We ran PBEsol on the band of the O-H stretch of OH bonded to two Hf (the higher in wavenumber of 2 such; one mode per cell) at the reacting site after the step O-HfCl3* + H2O → O-HfCl2(OH)* + HCl (earlier: HfCl4 binds at O-H and loses Cl as HCl) on HfO$_2$ (amorphous, surface OH: 6.7 nm⁻²) (computational cell 1.2 nm² in area) (remark: not checked against measurements; one small patch, and a learned potential made the glass; the product may have lower forms) and found that its integrated IR absorption intensity per cell, polarised along the surface normal is 3.2 km/mol.
When a C atom (in C8H19N2Si; bonded to 3 H and C; one of 6 alike) of reacted SiH2(NHtBu)2 (split into C8H19N2Si (on N and Si), H (on Si) and 2 × H (on N)) on pristine β-Si$_3$N$_4$(0001) (coverage 0.67 × 10¹⁴ cm⁻²) is calculated with PBEsol ΔSCF on r2SCAN+rVV10 geometries (remark: not checked against measurements; the surface is metastable, as it has a lower form; other products may be lower), the core-level C 1s binding-energy shift (relative to C bonded to 3 H and C in gaseous SiH2(NHtBu)2) is -0.32 eV.
We ran LDA on a parallel heterobilayer of MgCl$_2$ on HfS$_2$ in the stacking midway between AbC AbC and AbC BcA (stacking written from the bottom layer up, anion sites capitalized, lattice mismatch fully accommodated by strain) (remark: not checked against measurements) and found that its total energy relative to the AbC AbC-stacked bilayer is 15.33 meV per unit cell, its interlayer distance between facing atomic planes is 3.067 angstrom and its electrostatic potential jump from the vacuum below to the vacuum above is 105.9 mV.
We ran r2SCAN+rVV10 on the reaction H* + H* → H2(g) (recombinative desorption) at two bonded surface atoms (Al-H and As-H) on otherwise uncovered (110) surface of GaAs (slab model with a 1.35 nm² lateral cell) (remark: not checked against measurements) and found that its reaction energy ΔE$_r$ to the isolated products is 0.30 eV, its reaction energy to the adsorbed products, before desorption is 0.19 eV and its product desorption energy is 0.10 eV.